Computed values

r2SCAN+rVV10 with HSE06 band edges predicts that Ag4SiO4(101) [P4_2/n] on a SrCuAs(11-20) [P6_3/mmc] substrate has a valence band step from the substrate to the film of -1.61 eV and a conduction band step from the substrate to the film of -0.34 eV.
r2SCAN+rVV10 with HSE06 band edges gives Pbca ZnSb(100) on Pnma Sb2S3(101) a valence band step from the substrate to the film of 1.65 eV.
r2SCAN+rVV10 with HSE06 band edges predicts that Ga7Te10(01-12) [R32] on a BeS(110) [F-43m] substrate has a valence band step from the substrate to the film of 1.88 eV and a conduction band step from the substrate to the film of -0.71 eV.
r2SCAN+rVV10 with HSE06 band edges predicts that HfO2(001) [P4_2/nmc] on an Ag2O3(010) [Fdd2] substrate has a valence band step from the substrate to the film of -0.80 eV and a conduction band step from the substrate to the film of 3.80 eV.
r2SCAN+rVV10 with dielectric-dependent hybrid r2SCAN band edges gives AgGaTe2(101) [I-42d] on a ZnSnSb2(101) [I-42d] substrate, lattice match 2 (remark: this method missed its lab check) a valence band step from the substrate to the film of -0.54 eV and a conduction band step from the substrate to the film of 0.29 eV.
r2SCAN+rVV10 with HSE06 band edges gives MgAl2O4(110) [Fd-3m] on a SrF2(110) [Fm-3m] substrate a valence band step from the substrate to the film of 1.93 eV and a conduction band step from the substrate to the film of 0.13 eV.
r2SCAN+rVV10 with HSE06 band edges gives AlSb(110) [F-43m] on a CdZnTe2(100) [P-4m2] [zincblende (110)] substrate, lattice match 3 (remark: this method missed its lab check) a valence band step from the substrate to the film of 0.26 eV and a conduction band step from the substrate to the film of 0.29 eV.
r2SCAN+rVV10 predicts that InGaAs2(001) [P-4m2] [zincblende (100)] on a CdS(100) [F-43m] substrate, lattice match 2 (remark: not checked against measurements) has a valence band step from the substrate to the film of 1.03 eV and a conduction band step from the substrate to the film of -0.25 eV.
r2SCAN+rVV10 with HSE06 band edges predicts that AlP(100) [F-43m] on a WO3(001) [P4/nmm] substrate has a valence band step from the substrate to the film of 1.68 eV and a conduction band step from the substrate to the film of 2.28 eV.
r2SCAN+rVV10 with HSE06 band edges gives RbYS2(11-20) [R-3m] on a SiGe(110) [F-43m] substrate a valence band step from the substrate to the film of -2.25 eV and a conduction band step from the substrate to the film of -0.03 eV.
r2SCAN+rVV10 with HSE06 band edges predicts that P42/nmc ZrO2(100) on Cmcm NaAlF4(010) has a valence band step from the substrate to the film of 3.15 eV and a conduction band step from the substrate to the film of -0.45 eV.
r2SCAN+rVV10 with HSE06 band edges gives Fm-3m Mg2Si(110) on I-42d ZnSiAs2(110) a valence band step from the substrate to the film of 0.39 eV and a conduction band step from the substrate to the film of -0.77 eV.